AgPdRh2Mg4 (R-3m) by r2SCAN => mean Bader basin volume V_Bader of Mg 5.4 Å³, mean Bader basin volume V_Bader of Rh 26.7 Å³, mean Bader basin volume V_Bader of Pd 25.1 Å³, mean Bader basin volume V_Bader of Ag 24.0 Å³
MnNi5 (P-62m) by r2SCAN => mean Bader basin volume V_Bader of Mn 10.1 Å³, mean Bader basin volume V_Bader of Ni 11.2 Å³
FeHfS3O12 (Cc) by r2SCAN+U => mean Bader basin volume V_Bader of Fe 9.4 Å³, mean Bader basin volume V_Bader of Hf 10.0 Å³, mean Bader basin volume V_Bader of S 3.5 Å³, mean Bader basin volume V_Bader of O 16.3 Å³
Fe2Ca2O5 (Pbam) by r2SCAN+U => mean Bader basin volume V_Bader of Ca 11.6 Å³, mean Bader basin volume V_Bader of Fe 8.5 Å³, mean Bader basin volume V_Bader of O 13.4 Å³
Mg4PdPt5 (Pmmm) by r2SCAN => mean Bader basin volume V_Bader of Mg 5.2 Å³, mean Bader basin volume V_Bader of Pd 15.1 Å³, mean Bader basin volume V_Bader of Pt 23.7 Å³
Cd2MgRb3Cl9 (P-3m1) by r2SCAN+rVV10 => mean Bader basin volume V_Bader of Rb 28.6 Å³, mean Bader basin volume V_Bader of Mg 5.4 Å³, mean Bader basin volume V_Bader of Cd 15.1 Å³, mean Bader basin volume V_Bader of Cl 30.9 Å³
YCo3Ga2 (P6/mmm) by r2SCAN => mean Bader basin volume V_Bader of Y 14.8 Å³, mean Bader basin volume V_Bader of Co 14.3 Å³, mean Bader basin volume V_Bader of Ga 15.5 Å³
Bi3RhCa (Amm2) by r2SCAN+rVV10 => mean Bader basin volume V_Bader of Ca 15.1 Å³, mean Bader basin volume V_Bader of Rh 21.9 Å³, mean Bader basin volume V_Bader of Bi 33.2 Å³